| Formula | Case | Method | Remark | Result |
|---|---|---|---|---|
| diffusion of Mg along the boundary of a Σ7 (321)[-111] symmetric tilt bicrystal of fcc Al | - | r2SCAN meta-GGA | this method missed its lab check; may depend on the cell's width | diffusion barrier of the Mg interstitial or interstitialcy along [-111] 0.97 eV; diffusion barrier of the Mg interstitial or interstitialcy along [1-45] 0.97 eV |
| bare TiC(100) surface | ordered monolayer of the carboxylic acid C9H18O2 (R-COOH → RCOO* + ½ H2, R = octyl), 5.36 molecules per nm², 1 per cell | rev-vdW-DF2 | not checked against measurements | reaction energy per molecule relative to the uncoated surface and gas-phase molecules (negative = favorable) -1.54 eV; grafting energy per unit area from the vapour onto the ungrafted surface (negative = favourable) -8.3 eV/nm²; substrate work function before coating 4.69 eV |
| amorphous Ga-Zn oxide (Ga:Zn = 2:1) | Ga atom (bonded to 4 O; 3.87 Å from the defect) at an O vacancy holding one H (charge -1; as H on metal; the missing O was bonded to 3 Ga; nearest metals Ga at 1.7 Å, Ga at 1.8 Å, Ga at 2.2 Å, Zn at 2.9 Å and Ga at 3.1 Å) | LAK on r²SCAN geometries | such values missed their lab check; a learned potential made the glass; metals trap two of the electrons | ⁷¹Ga QCC (C_Q) 21.4 MHz |
| Mg diffusion along the coincidence interface of Ru(0001) with Ti-terminated TiN(111) | matched at 16:13 surface cells, rotated by 13.9°, TiN strained by 0.3% and 0.3% | DFT (PBEsol) | the same calculation in r2SCAN missed its lab check; an idealized interface | relative energy of substitutional Mg, referenced to the most stable Mg state there 0.00 eV; energy of the Mg–vacancy pair on the Ru lattice sites above the Mg ground-state configuration there 1.67 eV |
| ionizing electron–Cr(CO)4(OH2) collision producing Cr(CO)3(OH2) + CO⁺ + 2e in the gas phase | - | ωB97M-V//ωB97X-D3(BJ) | not checked against measurements | 0 K thermochemical threshold energy 15.61 eV |
| amorphous indium gallium zinc oxide with an atomic ratio of In:Ga:Zn = 1:3:2 | O atom (bonded to 3 Ga; 3.20 Å from the defect) at interstitial H (charge +1; as a hydroxyl; nearest metals Ga at 2.5 Å, Ga at 2.5 Å, Ga at 3.3 Å, Zn at 3.4 Å and Ga at 3.5 Å) | LAK on r²SCAN geometries | such values missed their lab check; a learned potential made the glass | NQCC C_Q for ¹⁷O 5.50 MHz |
| β-phase ZrF4(100) with a single added ZrF4 unit | reaction Zr* + 4 F* + SiBr4(g) → ZrF3Br(g) + SiFBr3(g) at the added Zr atom (originally bonded to 6 F), 1.54 nm² cell | r²SCAN+rVV10 | this method missed its lab check on which materials etch | overall energy of reaction per atom etched 1.66 eV |
| slab model of the monoclinic ZrO2 (111) surface (P21/c, free-standing, 6 cation layers) | bare, doped with 1 Ti for Zr per 49 Å² cell, dopants in the outermost cation layer | r²SCAN+rVV10 | not checked against measurements | dopant solution energy (rutile TiO2 consumed, monoclinic ZrO2 formed) 0.093 eV per Ti; doping-induced change in the vacuum level difference (dopant-side surface minus opposite surface) 0.30 eV |